DFT results

Li2CaOS in P4/mmm, tetragonal was studied in SevenNet-l3i5 (machine-learned potential), where its heat of formation equals -1.9 eV/atom.
Within DFT (LDA), ZrSnSe2Te2 in P3m1, trigonal is found to have a heat of formation of -0.7 eV/atom.
Within MS-B86bl, ScNb3Zr2 in P-62m, hexagonal (remark: doubtful: it includes the strain energy of another functional's geometry) is found to have a heat of formation of 0.3 eV/atom.
K2Pd2PtTe4 in C2/m, monoclinic was studied in r2SCAN+rVV10+SOC, where its heat of formation equals -0.6 eV/atom.
Within PBEsol+D3, MgGa2PbN4 in Pmm2, orthorhombic (remark: doubtful: it includes the strain energy of another functional's geometry) is found to have a heat of formation of -0.4 eV/atom.
As measured, SrTiO3 (Pm-3m) has a formation enthalpy of -1672.4 kJ/mol (298 K). Within MACE-MPA-0 (machine-learned potential), tetragonal SrTiO3 in I4/mcm is found to have a heat of formation of -3.3 eV/atom.
Within DFT-PBEsol, Au5SiP in P4/mmm, tetragonal is found to have a heat of formation of 0.1 eV/atom.
GaB3As3Sb in Cm, monoclinic was studied in DFT-r2SCAN, where its heat of formation equals 0.2 eV/atom.